Computed values

formula; symmetry; theory; result
InAl2CrS6; #15; r2SCAN + spin-orbit coupling; "m_orb(Cr) for M ∥ [1 0 −4] -0.018 Bohr magnetons; m_orb(Cr) for M ∥ b -0.019 Bohr magnetons"
RbBaCrH6; #216; r2SCAN + spin-orbit coupling; "orbital moment μ_L of Cr for spins parallel to the c axis -0.017 Bohr magnetons; Cr orbital magnetic moment (spin quantization axis along a) -0.017 Bohr magnetons"
Fe2NiGa; #123; r2SCAN + spin-orbit coupling; "orbital moment μ_L of Fe for spins parallel to the c axis 0.049 Bohr magnetons; Fe orbital magnetic moment (spin quantization axis along a) 0.048 Bohr magnetons"
La2MnNi2; Immm; r2SCAN + spin-orbit coupling; "m_orb(La) for M ∥ [1 0 −3] -0.003 Bohr magnetons; m_orb(Mn) for M ∥ [1 0 −3] 0.010 Bohr magnetons; orbital moment per La atom for M ∥ [1 0 0.09] -0.003 Bohr magnetons; orbital moment per Mn atom for M ∥ [1 0 0.09] -0.006 Bohr magnetons"
Ca2MnPt7P3; #119; r2SCAN + spin-orbit coupling; "orbital moment μ_L of Mn for spins parallel to the c axis 0.025 Bohr magnetons; Mn orbital magnetic moment (spin quantization axis along a) 0.023 Bohr magnetons"
NiRhPd2; #8; r2SCAN + spin-orbit coupling; "orbital moment per Ni atom for M ∥ [0.85 0 1] 0.089 Bohr magnetons; orbital moment per Rh atom for M ∥ [0.85 0 1] 0.074 Bohr magnetons; m_orb(Ni) for M ∥ [1 0 −4] 0.074 Bohr magnetons; m_orb(Rh) for M ∥ [1 0 −4] 0.070 Bohr magnetons"
Ba2CoIr; #160; r2SCAN + spin-orbit coupling; "orbital moment μ_L of Ir for spins parallel to the c axis -0.007 Bohr magnetons; Ir orbital magnetic moment (spin quantization axis along a) 0.093 Bohr magnetons"
Mn2PdCuN; #123; r2SCAN + spin-orbit coupling; "orbital moment μ_L of Mn for spins parallel to the c axis 0.004 Bohr magnetons; orbital moment μ_L of N for spins parallel to the c axis -0.002 Bohr magnetons; Mn orbital magnetic moment (spin quantization axis along a) 0.009 Bohr magnetons; N orbital magnetic moment (spin quantization axis along a) -0.002 Bohr magnetons"
VW2Se4S2; #156; r2SCAN + spin-orbit coupling; orbital moment μ_L of V for spins parallel to the c axis -0.009 Bohr magnetons
NbMnAu2; #123; r2SCAN + spin-orbit coupling; "orbital moment μ_L of Mn for spins parallel to the c axis 0.006 Bohr magnetons; Mn orbital magnetic moment (spin quantization axis along a) -0.001 Bohr magnetons"
NiIr6Ga5; #71; r2SCAN + spin-orbit coupling; "m_orb(Ni) for M ∥ b 0.030 Bohr magnetons; Ni orbital magnetic moment (spin quantization axis along a) 0.005 Bohr magnetons"
Hf3Fe2Ru; #123; r2SCAN + spin-orbit coupling; Fe orbital magnetic moment (spin quantization axis along a) 0.011 Bohr magnetons
Ti2Nb; #139; r2SCAN + spin-orbit coupling; "orbital moment μ_L of Ti for spins parallel to the c axis -0.024 Bohr magnetons; Ti orbital magnetic moment (spin quantization axis along a) -0.023 Bohr magnetons"
Ti2FeNiIr2Ga2; #115; r2SCAN + spin-orbit coupling; "orbital moment μ_L of Ti for spins parallel to the c axis 0.001 Bohr magnetons; orbital moment μ_L of Fe for spins parallel to the c axis 0.038 Bohr magnetons; orbital moment μ_L of Ni for spins parallel to the c axis 0.011 Bohr magnetons; Ti orbital magnetic moment (spin quantization axis along a) 0.002 Bohr magnetons; Fe orbital magnetic moment (spin quantization axis along a) 0.039 Bohr magnetons; Ni orbital magnetic moment (spin quantization axis along a) 0.011 Bohr magnetons"
YMn2Se4; #63; r2SCAN + spin-orbit coupling; "Mn orbital magnetic moment (spin quantization axis along a) 0.016 Bohr magnetons; orbital moment μ_L of Mn for spins parallel to the c axis 0.016 Bohr magnetons"
Mn2Ni3Zn; #123; r2SCAN + spin-orbit coupling; "orbital moment μ_L of Mn for spins parallel to the c axis 0.014 Bohr magnetons; Mn orbital magnetic moment (spin quantization axis along a) 0.013 Bohr magnetons"